DFT results

Crystal; Symmetry; Functional; Remark; Result
Sc2AlSi2; Immm, #71; MACE-MPA-0 (machine-learned potential); -; "G_Hill 67.63 GPa; Young's modulus (Voigt–Reuss–Hill average) 165.2 GPa; Poisson's ratio (Voigt–Reuss–Hill average) 0.221; longitudinal sound speed in the polycrystalline material 7.593 km s⁻¹; transverse wave speed cT in a polycrystalline solid 4.542 km s⁻¹; Debye temperature derived from elastic moduli 576.0 K"
CaCd3Zn; I4mm; SevenNet-0 (machine-learned potential); -; "G_Hill 7.58 GPa; Young's modulus (Voigt–Reuss–Hill average) 21.41 GPa; C11 43.21 GPa; C12 39.44 GPa; C13 35.75 GPa; C33 57.18 GPa"
chalcopyrite MgSiAs2; I-42d, #122; PET-OMAD-S (machine-learned potential); -; "G_Hill 23.35 GPa; Young's modulus (Voigt–Reuss–Hill average) 61.98 GPa; C11 89.63 GPa; C12 44.64 GPa; C13 52.69 GPa; C33 64.40 GPa"
ZnHg4SSeTe3; Cm; GGA-PBEsol; -; "G_Hill 15.85 GPa; Young's modulus (Voigt–Reuss–Hill average) 42.71 GPa; Poisson's ratio (Voigt–Reuss–Hill average) 0.347; longitudinal sound speed in the polycrystalline material 2.988 km s⁻¹; transverse wave speed cT in a polycrystalline solid 1.445 km s⁻¹; Debye temperature derived from elastic moduli 156.0 K"
Ca2N2Se; C2/c; PET-MAD-S 1.6 (machine-learned potential); -; "G_Hill 28.70 GPa; Young's modulus (Voigt–Reuss–Hill average) 72.17 GPa; largest normal-mode wavenumber at the simulation cell's Brillouin-zone center 1623 cm^-1; Poisson's ratio (Voigt–Reuss–Hill average) 0.257; longitudinal sound speed in the polycrystalline material 5.149 km s⁻¹; transverse wave speed cT in a polycrystalline solid 2.944 km s⁻¹"
Ta4MnCo; I422, #97; PET-OMat-S (machine-learned potential); -; "G_Hill 54.21 GPa; Young's modulus (Voigt–Reuss–Hill average) 149.6 GPa; C11 284.8 GPa; C12 187.0 GPa; C13 170.7 GPa; C33 246.2 GPa"
In4PAs2Sb; P-4m2, #115; GGA-PBEsol; -; "G_Hill 24.87 GPa; Young's modulus (Voigt–Reuss–Hill average) 64.70 GPa; C11 91.76 GPa; C12 28.41 GPa; C13 42.99 GPa; C33 75.55 GPa"
In3AuSb4; I-42m; MACE-MPA-0 (machine-learned potential); -; "G_Hill 14.68 GPa; Young's modulus (Voigt–Reuss–Hill average) 39.35 GPa; C11 50.35 GPa; C12 36.08 GPa; C13 36.15 GPa; C33 52.41 GPa"
LiFeF6; P312, #149; GGA-PBEsol; -; "G_Hill 14.72 GPa; Young's modulus (Voigt–Reuss–Hill average) 37.57 GPa; C11 48.19 GPa; C12 16.96 GPa; C13 14.02 GPa; C33 66.79 GPa"
TiTa2Nb3C3; R3, #146; MACE-MPA-0 (machine-learned potential); doubtful: the cell is unstable against strain in DFT; "G_Hill 93.51 GPa; Young's modulus (Voigt–Reuss–Hill average) 247.4 GPa; C11 410.1 GPa; C12 149.6 GPa; C13 141.3 GPa; C33 411.8 GPa"
AlScInN3; P2/m, #10; MACE-MPA-0 (machine-learned potential); -; "G_Hill 112.3 GPa; Young's modulus (Voigt–Reuss–Hill average) 283.7 GPa; Poisson's ratio (Voigt–Reuss–Hill average) 0.262; longitudinal sound speed in the polycrystalline material 7.817 km s⁻¹; transverse wave speed cT in a polycrystalline solid 4.436 km s⁻¹; Debye temperature derived from elastic moduli 658.5 K"
SnGe4; R3m; GFN1-xTB (tight binding); -; "G_Hill 25.85 GPa; Young's modulus (Voigt–Reuss–Hill average) 68.50 GPa; C11 98.26 GPa; C12 49.24 GPa; C13 44.42 GPa; C33 114.7 GPa"
Sn3PbSi; R3m; SevenNet-l3i5 (machine-learned potential); -; "G_Hill 8.95 GPa; Young's modulus (Voigt–Reuss–Hill average) 24.74 GPa; C11 45.27 GPa; C12 26.44 GPa; C13 29.23 GPa; C33 56.93 GPa"
BaSrInRh3O8; R3m, #160; GGA-PBEsol; -; "G_Hill 29.52 GPa; Young's modulus (Voigt–Reuss–Hill average) 82.01 GPa; C11 215.7 GPa; C12 100.8 GPa; C13 76.03 GPa; C33 182.9 GPa"
AgSO3; P21/m; HSEsol; -; "G_Hill 24.95 GPa; Young's modulus (Voigt–Reuss–Hill average) 66.10 GPa; Poisson's ratio (Voigt–Reuss–Hill average) 0.325; longitudinal sound speed in the polycrystalline material 4.238 km s⁻¹; transverse wave speed cT in a polycrystalline solid 2.159 km s⁻¹; Debye temperature derived from elastic moduli 317.6 K"
CoPt2Si6; P-3m1, #164; PET-OMat-S (machine-learned potential); -; "G_Hill 32.64 GPa; Young's modulus (Voigt–Reuss–Hill average) 91.32 GPa; C11 203.0 GPa; C12 113.3 GPa; C13 127.0 GPa; C33 216.0 GPa"
AgIn3As2S2; P-4m2, #115; optPBE-vdW; -; "G_Hill 17.50 GPa; Young's modulus (Voigt–Reuss–Hill average) 46.87 GPa; C11 81.41 GPa; C12 26.49 GPa; C13 40.34 GPa; C33 59.86 GPa"
LuNi4Al; F-43m, #216; PET-OMat-S (machine-learned potential); -; "G_Hill 57.13 GPa; Young's modulus (Voigt–Reuss–Hill average) 151.9 GPa; C11 208.4 GPa; C12 118.8 GPa; C44 67.26 GPa; Poisson's ratio (Voigt–Reuss–Hill average) 0.330"
LiMgZrAu; F-43m, #216; PET-MAD-S 1.6 (machine-learned potential); -; "G_Hill 38.73 GPa; Young's modulus (Voigt–Reuss–Hill average) 101.2 GPa; C11 114.8 GPa; C12 73.59 GPa; C44 58.97 GPa; Poisson's ratio (Voigt–Reuss–Hill average) 0.307"
Li2Tl2STe2Se; C2, #5; MACE-MPA-0+D3(BJ) (machine-learned potential); -; "G_Hill 9.94 GPa; Young's modulus (Voigt–Reuss–Hill average) 26.97 GPa; largest normal-mode wavenumber at the simulation cell's Brillouin-zone center 398.3 cm^-1; mixing enthalpy with respect to C2 Li2Tl2STe3 and C2 Li2Tl2SSe3 6.383 meV atom⁻¹; Poisson's ratio (Voigt–Reuss–Hill average) 0.357; longitudinal sound speed in the polycrystalline material 2.778 km s⁻¹"
AlGa2NAs2; Imm2, #44; PET-MAD-S 1.6 (machine-learned potential); -; "G_Hill 52.93 GPa; Young's modulus (Voigt–Reuss–Hill average) 133.4 GPa; Poisson's ratio (Voigt–Reuss–Hill average) 0.260; calculated Vickers hardness (empirical relation) 7.992 GPa; longitudinal sound speed in the polycrystalline material 5.690 km s⁻¹; transverse wave speed cT in a polycrystalline solid 3.240 km s⁻¹"
Ag2GaBSe4; I-4, #82; PET-OMAD-S (machine-learned potential); -; "G_Hill 17.23 GPa; Young's modulus (Voigt–Reuss–Hill average) 47.61 GPa; C11 91.76 GPa; C12 59.94 GPa; C13 57.49 GPa; C33 75.16 GPa"
CdMg6S7; R3m, #160; PET-MAD-S 1.6+D3(BJ) (machine-learned potential); -; "G_Hill 19.55 GPa; Young's modulus (Voigt–Reuss–Hill average) 52.91 GPa; C11 92.88 GPa; C12 46.30 GPa; C13 40.33 GPa; C33 100.5 GPa"
W6B3C; Amm2, #38; MACE-MPA-0 (machine-learned potential); -; "G_Hill 122.5 GPa; Young's modulus (Voigt–Reuss–Hill average) 332.8 GPa; Poisson's ratio (Voigt–Reuss–Hill average) 0.359; longitudinal sound speed in the polycrystalline material 5.748 km s⁻¹; transverse wave speed cT in a polycrystalline solid 2.699 km s⁻¹; Debye temperature derived from elastic moduli 402.7 K"